Simulation summary

Compound, Space group, System, measured, Method, Remark, Result
NbW₄, C2/m, -, -, PBE, -, average DOS within approximately ±0.2 eV of the Fermi level 0.399 states/eV per atom
HgZn₂Sn, F4̄3m, at 4 GPa, -, r²SCAN+D3(BJ), doubtful, average DOS within approximately ±0.2 eV of the Fermi level 0.332 states/eV per atom
ZnGeNAs, P3m1, at 7.5 GPa, -, PBE+D3, -, average DOS within approximately ±0.2 eV of the Fermi level 0.478 states/eV per atom
ZrTiSi2, Pmc21, -1% uniaxial strain along [001], -, r²SCAN, -, average DOS within approximately ±0.2 eV of the Fermi level 0.266 states/eV per atom; ΔE vs. the undeformed cell 0.964 meV atom⁻¹; uniaxial normal stress (compression negative) -1.839 GPa
PdPtS₂, C2/m, -, -, LDA, -, average DOS within approximately ±0.2 eV of the Fermi level 0.547 states/eV per atom
Hf₂VSe₆, -, "nanosheet, biaxial in-plane strain ε = +0.5%", -, WC, -, average DOS within approximately ±0.2 eV of the Fermi level 0.545 states/eV per atom; spin polarisation in the vicinity of the Fermi level 84.64 %; maximum spin magnetic moment on a single atom 1.215 Bohr magnetons
KNaInHg, P4/nmm, at the lattice parameters of SrNaInHg, -, PBE, -, average DOS within approximately ±0.2 eV of the Fermi level 0.643 states/eV per atom
CdCuH2F2, Cmmm, -, -, r²SCAN+rVV10, -, average DOS within approximately ±0.2 eV of the Fermi level 0.238 states/eV per atom
ScPb₂PS₆, Fm3̄m, at 8 GPa, -, LAK, -, average DOS within approximately ±0.2 eV of the Fermi level 0.277 states/eV per atom
V₃Mn₃Sn₂, Pm, at 2.5 GPa, -, r²SCAN, doubtful, average DOS within approximately ±0.2 eV of the Fermi level 0.691 states/eV per atom; spin polarisation in the vicinity of the Fermi level 9.42 %; maximum spin magnetic moment on a single atom 2.816 Bohr magnetons
Hf2Pd, I4/mmm, -, -, PBEsol, -, average DOS within approximately ±0.2 eV of the Fermi level 0.600 states/eV per atom; ⟨vF⟩ 4.796 10⁵ m/s
FeB-type LaSi, Pnma, -, -, PBEsol, -, average DOS within approximately ±0.2 eV of the Fermi level 0.894 states/eV per atom
IrNiSi, F-43m, -, -, LDA (VWN), -, average DOS within approximately ±0.2 eV of the Fermi level 0.815 states/eV per atom; ⟨vF⟩ 3.609 10⁵ m/s
TiSnNbS₆, Cm, -, -, rev-vdW-DF2, doubtful, average DOS within approximately ±0.2 eV of the Fermi level 0.294 states/eV per atom
HfTaSi₂, Immm, -, -, r²SCAN, -, average DOS within approximately ±0.2 eV of the Fermi level 0.373 states/eV per atom; ⟨vF⟩ 6.862 10⁵ m/s
MnFe, P4/mmm, -, -, AM05, doubtful, average DOS within approximately ±0.2 eV of the Fermi level 1.489 states/eV per atom; ⟨vF⟩ 3.273 10⁵ m/s
SrGa3, Pm-3m, -, -, MS2, doubtful, average DOS within approximately ±0.2 eV of the Fermi level 0.542 states/eV per atom; ⟨vF⟩ 7.775 10⁵ m/s
MnFe2, Fmmm, +1.6% biaxial strain in the (010) plane, -, PBE, -, average DOS within approximately ±0.2 eV of the Fermi level 1.170 states/eV per atom; ⟨vF⟩ 2.993 10⁵ m/s; spin polarisation in the vicinity of the Fermi level 47.84 %; maximum spin magnetic moment on a single atom 2.198 Bohr magnetons; ΔE vs. the undeformed cell 6.275 meV atom⁻¹; average in-plane stress (σxx + σyy)/2 (tensile > 0) 5.424 GPa
W, Im-3m, -, "shear modulus 152 GPa (single crystal, same in all directions), Young's modulus 411 GPa (bcc), C11 512.6 GPa (single crystal, 293 K, ultrasonic), C12 198 GPa (bcc)", PBEsol, -, average DOS within approximately ±0.2 eV of the Fermi level 0.457 states/eV per atom; ⟨vF⟩ 8.257 10⁵ m/s; Hill shear modulus 157.2 GPa; Young's modulus (Voigt–Reuss–Hill average) 406.3 GPa; elastic modulus C11 547.5 GPa; elastic modulus C12 214.6 GPa
Heusler Co₂MnSb, -, -, -, r²SCAN, doubtful, average DOS within approximately ±0.2 eV of the Fermi level 0.195 states/eV per atom; spin polarisation in the vicinity of the Fermi level 99.80 %
NbTa, R-3m, on the lattice of NbMo, -, WC, -, average DOS within approximately ±0.2 eV of the Fermi level 1.176 states/eV per atom
NaBaNbBiO6, F-43m, -, -, PBE, -, average DOS within approximately ±0.2 eV of the Fermi level 0.183 states/eV per atom
ordered Zr₁.₅Ti₁.₅Hg, R32, +1% biaxial strain parallel to (101̄0), -, rSCAN, -, average DOS within approximately ±0.2 eV of the Fermi level 0.692 states/eV per atom
ZrNb₂N₃, Immm, +2% biaxial strain parallel to (001), -, r²SCAN, -, average DOS within approximately ±0.2 eV of the Fermi level 0.366 states/eV per atom; ΔE vs. the undeformed cell 13.63 meV atom⁻¹; average in-plane stress (σxx + σyy)/2 (tensile > 0) 9.544 GPa